B2GP-PLYP-D3(BJ)//ωB97X-D3(BJ) predicts that the polar dissociation of an isolated W(CO)$_4$(PF$_3$) molecule to W(CO)$_3$(PF$_3$)⁻ and CO⁺ by electron impact (remark: not checked against measurements) has a thermochemical threshold at 0 K of 13.93 eV.

harmonic transition-state theory on rev-vdW-DF2 gives scission of surface-bound CHNH into surface-bound CH and NH on the Ni/Si termination of NiSi(111) (remark: this method missed its lab check on barriers) a lg(k$_{fwd}$/s⁻¹) at 200 °C of 3.0, a lg(k$_{fwd}$/s⁻¹) at 300 °C of 4.9, a lg(k$_{fwd}$/s⁻¹) at 400 °C of 6.2 and a log10 of the backward rate constant in site⁻¹ s⁻¹ at 300 °C and unit coverages of 0.5.

ωB97M-V//PBE0-D3(BJ) gives the gas-phase reaction SiH2I2 → SiHI2 + H a reaction enthalpy for bond cleavage at 298 K of 365.2 kJ mol⁻¹, a ΔG (298 K, 1 bar) of 328 kJ mol⁻¹, a ΔG (500 K, 1 bar) of 302 kJ mol⁻¹ and a ΔG (700 K, 1 bar) of 276 kJ mol⁻¹.

RPBE gives an individual Ag atom on an uncovered TiN(100) substrate (remark: the same calculation in r2SCAN+rVV10 missed its lab check on metal adatoms; the program warned about an electronic state) a ΔE$_{ads}$ from the free atom (negative = exothermic) of -0.964 eV.

CCSD(T)//ωB97X-D3(BJ) predicts that the gas-phase ion-pair dissociation e⁻ + WHF$_5$ → WHF$_4$⁺ + F⁻ + e⁻ (remark: not checked against measurements) has a thermochemical threshold at 0 K of 9.90 eV.

r2SCAN+rVV10 predicts that polar orthorhombic Hf$_{0.5}$Zr$_{0.5}$O$_2$ (space group 29) with cation-site Cr at 6.25% and compensating O vacancies on 1.56% of the O sublattice (relaxed lattice parameters and positions (zero stress), one Hf$_{15}$Zr$_{15}$Cr$_2$O$_{63}$ SQS, no configurational averaging) (remark: not checked against measurements) has a mean high-frequency relative permittivity of 4.93.

ωB97X-D3(BJ) predicts that the gas-phase reaction MoCl5 + Si(NH2)3 → MoCl4 + SiCl(NH2)3 (second reactant: a molecular model of a K centre, which is a threefold Si with an unpaired electron; surface modeled: silicon nitride) (remark: the pair has a much lower bound form, so the molecule may stay on the site instead) has a molar reaction entropy Δ$_r$S at T = 298 K and p = 1 bar of -14.1 J/(mol K) and a reaction zero-point energy change ΔE$_{ZPE}$ of 4.3 kJ mol⁻¹.

rev-vdW-DF2 gives CH$_2$CHCHC* on Si-terminated TiSi$_2$(021) (C49 phase, cell with a < c < b) (remark: this method missed its lab check) a formation energy relative to CH$_4$(g) and H$_2$(g) of 3.83 eV.

r²SCAN gives an O atom (bonded to 3 In and 1 Ga; 3.53 Å from the defect) at interstitial H (charge +1; as a hydroxyl; nearest metals Ga at 2.5 Å, Zn at 2.7 Å, In at 2.9 Å, Ga at 3.0 Å and In at 3.0 Å) in InGaZnO$_4$ (amorphous, low density, 5.24 g/cm³) (remark: such values missed their lab check; a learned potential made the glass) a ¹⁷O quadrupolar coupling constant C_Q of -2.63 MHz and a quadrupole asymmetry parameter η of 0.67.

r2SCAN+rVV10 gives a free-standing ZrO$_2$ slab (parent phase: antipolar orthorhombic Pbca, orientation: (100), cation layers: 6) ((a, b, c) = (10.1, 5.3, 5.1) Å for indexing, bare slab in a (1 × 2) simulation cell) (remark: not checked against measurements; the k-mesh can miss a band edge) an E$_{vac}$ − E$_{CBM}$(bulk) averaged over both faces of 3.41 eV.

r²SCAN predicts that an O atom (bonded to 2 In and 1 Ga; 2.81 Å from the defect) at an O vacancy holding two H (charge +2; as one H on metal and a hydroxyl; the missing O was bonded to 3 In and 1 Zn; nearest metals Zn at 1.8 Å, In at 2.1 Å, In at 2.4 Å, In at 2.4 Å and Ga at 3.8 Å) in amorphous oxide with a metal composition of In:Ga:Zn = 2:1:1 (remark: such values missed their lab check; a learned potential made the glass) has a ¹⁷O quadrupolar coupling constant C_Q of 5.49 MHz and a quadrupole asymmetry parameter η of 0.32.

PBE0-D3(BJ)//ωB97X-D3(BJ) gives the gas-phase protolysis SiH(CH3)3 + N2H4 → SiH(CH3)2(NHNH2) + CH4 a reaction enthalpy ΔH$_r$ (298 K) of -54.9 kJ mol⁻¹.